Compound, Space group, Method, SHC for spin along the spin-current direction (r2SCAN) [ħ/e S/cm], Spin Hall conductivity σSH from the r2SCAN meta-GGA [ħ/e S/cm]
Sc3Te4, R3m, "r²SCAN, intrinsic part, bands filled at 300 K", 65, -4
Mg2IrAg, No. 123, "r²SCAN, intrinsic part, bands filled at 300 K", 198, 415
Tl2In, I4/mmm, "r²SCAN, intrinsic part, bands filled at 300 K", 182, -484
Si2Te3, No. 162, "r²SCAN, intrinsic part, bands filled at 300 K", 30, -4
Hf8C3N4, No. 12, "r²SCAN, intrinsic part, bands filled at 300 K", 164, -523
Bi3AsSe2, C2/c, "r²SCAN, intrinsic part, bands filled at 300 K", 78, 273
TaWC, P3m1, "r²SCAN, intrinsic part, bands filled at 300 K", 240, -230
Sc2IrIn, No. 225, "r²SCAN, intrinsic part, bands filled at 300 K", 0, 114